low-density non-crystalline InGaZnO$_4$ (mass density 4.75 g/cm³), Zn atom (bonded to 4 O; 3.91 Å from the defect) at interstitial H (charge -1; as H on metal; nearest metals Ga at 1.5 Å, Ga at 3.6 Å, Ga at 3.6 Å and Zn at 3.9 Å) / LAK on r²SCAN geometries (remark: such values missed their lab check; a learned potential made the glass; usually not the lowest form at this charge) / nuclear quadrupole coupling constant C_Q of ⁶⁷Zn -22.1 MHz